DFT results

Task: estimate the PBEsol result for the neutral Al vacancy (V$_{\mathrm{Al}}$) (site 2 of 2) in MgAl$_3$B$_8$ in No. 47 (simulation box of 48 atoms).
Answer: average DOS within approximately ±0.4 eV of the Fermi level 0.113 states/eV per atom

Q: What does PBE+D3 give for the (11-20) surface of rhombohedral CsGeBr3 in R3m (16.0 Å film) (remark: doubtful: it includes the strain energy of another functional's geometry)?
A: The surface formation energy is 0.2 J/m2.

Task: estimate the PBE result for Ag$_2$Cu$_3$Al$_5$ in No. 12.
Answer: volume per atom 16 Å^3/atom

Q: What does r2SCAN+D3(BJ) give for a sheet of InS in P63/mmc (1 layer)?
A: The E$_{vac}$ − E$_{CBM}$ is 4.3 eV.

Q: What does PET-OMat-S (machine-learned potential) give for Ta substituting for Nb (site 2 of 3) in WNb3 in Pmmm (under -0.8% of biaxial strain in the (100) plane ({110} on the underlying cubic axes), 1 in 24)?
A: The ΔE$_{sub}$ is 0.0 eV.

Q: What does PBE give for a (110) slab of Hf$_3$TiC$_2$N$_2$ in No. 99 (9.1 Å thick film)?
A: The WF is 3.0 eV.

Q: What does r2SCAN give for a (110) slab of IrCoAl$_2$ in No. 225 (16.5 Å thick film)?
A: The average DOS within approximately ±0.2 eV of the Fermi level is 0.340 states/eV per atom.

Task: estimate the PBE+D3(BJ) result for a sheet of MoReSe$_4$ in No. 8 (1L).
Answer: average nearest-neighbor distance 2.516 Å, separation of the outermost nuclei along the surface normal 3.607 Å, unit cell dimension a 3.205 Å and unit-cell parameter b 5.714 Å

Task: estimate the PBE result for a (001) slab of fcc In (9.2 Å thick film).
Answer: average DOS within approximately ±0.2 eV of the Fermi level 0.419 states/eV per atom

Q: What does PBE give for a (110) slab of hafnon (HfSiO$_4$) (7.0 Å thick film)?
A: The surface formation energy is 1.2 J/m2.

Task: estimate the PBE+D3(BJ) result for Bi2Sb2As3Br3 in Cm.
Answer: formation energy from the elements -0.2 eV/atom

Task: estimate the LAK result for the neutral Co vacancy (V$_{\mathrm{Co}}$) (site 1 of 3) in CoNiAl$_2$ in No. 44 (simulation box of 24 atoms).
Answer: average DOS within approximately ±0.4 eV of the Fermi level 0.350 states/eV per atom, spin polarisation in the vicinity of the Fermi level 1.38 %, total spin moment per cell 4.885 μB and largest single-site spin moment (m$_{max}$) 1.243 μB